Simulation summary

compound & case & functional & remark & result \\
\hline
splitting of chemisorbed Mo(CH$_{2}$CHCH) into a molybdenum adatom and adsorbed CH$_{2}$CHCH on Mo(110) & - & RPBE//rev-vdW-DF2 & this method puts whole depositions too far uphill & reaction energy at infinite separation of the adsorbed species -0.30 eV \\
dehydrated a-SiO$_{2}$ (1.4 free OH nm⁻², strained and exposed Si) & reaction O-H* + Hf(NEtMe)4 → O-Hf(NEtMe)3* + HNEtMe (Hf(NEtMe)4 = tetrakis(ethylmethylamido)hafnium), 1.45 nm² of surface per supercell & r²SCAN+rVV10 & not checked against measurements; one patch of a glass that a learned potential made; the path is probably at a poor site; the slab has a lower form & reaction energy to the adsorbed products, relative to the separated reactants -2.28 eV; reaction energy including product desorption, relative to the separated reactants -1.71 eV; E$_{des}$ of the gaseous product 0.57 eV \\
H-covered Ru(0001) (1 ML, fcc sites) & reaction MoO2Cl2 → MoOCl2* + O*, 1.01 nm² of surface per supercell & RPBE//r²SCAN+rVV10 & not checked against measurements & reaction energy before product desorption, relative to the separated reactants, with the surface annealed 1.85 eV \\